- Ti2Ta3Si4 (space group P21/c, #14): HSE12+SOC computed energy band gap 0.00 eV
- CdMg3S2Te2 (space group R3m): DFT-r2SCAN computed energy band gap 1.30 eV
- Rh4CuAl5 (space group P4/mmm, #123), +1.2% biaxial strain in the (001) plane: HSEsol computed energy band gap 0.00 eV
- BaHgIn (space group C2/m, #12): N12 computed energy band gap 0.00 eV
- InGa3Al3Sb7 (space group R3m, #160): DFT-PBEsol (remark: doubtful: the gap is so narrow that the bands may be crossed or inverted) computed energy band gap 0.04 eV
- KAgPtF6 (space group P312), +1% biaxial strain in the (0001) plane: DFT-PBEsol computed energy band gap 2.06 eV
- Si6H14O5 (space group C2, #5), at 3 GPa: HSE06+D3 computed energy band gap 4.57 eV
- EuZnIn (space group Imm2, #44): DFT-HSE06 computed energy band gap 0.00 eV
- bridgmanite (MgSiO3) (space group Pnma): DFT-PBEsol computed energy band gap 5.77 eV; vs observed: MgSiO3 (enstatite, Pbca): band gap 8.8 eV (300 K, normal-incidence specular reflectance)
- CeNi2In (space group Fm-3m, #225), on the lattice of CeAu2In: optPBE-vdW computed energy band gap 0.00 eV
- Au2ZnSnS4 (space group I-42m, #121): PBEsol+U computed energy band gap 0.00 eV
- MgCu2WN4 (space group I-42m), +3% uniaxial strain along [100]: DFT-r2SCAN computed energy band gap 0.00 eV
- Sr2Bi2O2Se3 (space group C2/m, #12), +1.5% biaxial strain in the (001) plane: PBEsol+D3(BJ) computed energy band gap 1.16 eV
- Nb3AlN2 (space group P63/mmc, #194): HSEsol computed energy band gap 0.00 eV
- PuSe2 (space group P4/nmm, #129): HISS computed energy band gap 0.00 eV
- CuLuTe2 (space group R-3m, #166): DFT-HSE06 computed energy band gap 1.17 eV
- Au3Mg (space group I4/mmm): AM05 computed energy band gap 0.00 eV
- W18O49 (space group P2/m, #10), +1.5% biaxial strain in the (001) plane: r2SCAN+SOC computed energy band gap 0.00 eV
- YGa (space group Cmcm, #63), +2% uniaxial strain along [100], other dimensions held: DFT-HSE06 computed energy band gap 0.00 eV
- La2Sc2In2O (space group I4/mmm, #139): SG4 computed energy band gap 0.00 eV
- MnRh2WO8 (space group Cmmm), -3.6% biaxial strain in the (100) plane: DFT-HSE06 computed energy band gap 0.00 eV
- Sb2O2Se (space group Immm, #71): optB88-vdW computed energy band gap 0.00 eV
- Sr2MgBr6 (space group C2/m): HSE06+D3(BJ) computed energy band gap 4.51 eV
- Sr2NCl (space group R-3m): DFT-r2SCAN computed energy band gap 2.20 eV